Simulation summary

With PBE, we obtain for the copper oxide CuO (space group #131) (-0.75% biaxial strain in the (001) plane) a strain normal to the (001) plane of 0.547 %. Calculations on Ni2YB2C (space group #139) (+1% biaxial strain in the (001) plane) with PBE yield a strain normal to the (001) plane of -1.052 %. With PBEsol, we obtain for the platinum palladium nickel silicide PtPd2NiSi4 (space group #99) (-1.2% biaxial strain in the (001) plane) a strain normal to the (001) plane of 0.916 %. With r²SCAN, we obtain for BaAl4 (space group I4/mmm) (+4.5% biaxial strain in the (001) plane) a strain normal to the (001) plane of -3.004 %. Calculations on alpha-SnO (space group P4/nmm) (+2% biaxial strain in the (001) plane) with rVV10 yield a strain normal to the (001) plane of -1.920 %. With PBEsol, we obtain for CaBe2Ge2-type Pt2SrAs2 (-1.5% biaxial strain in the (001) plane) a strain normal to the (001) plane of 1.865 %. Calculations on tetragonal TiPbO3 (+0.5% biaxial strain in the (001) plane) with PBE yield a strain normal to the (001) plane of -1.074 %. With PBE, we obtain for the Ni-Ag-In compound NiAgIn4 (space group #97) (+0.5% biaxial strain in the (001) plane) a strain normal to the (001) plane of -0.472 %.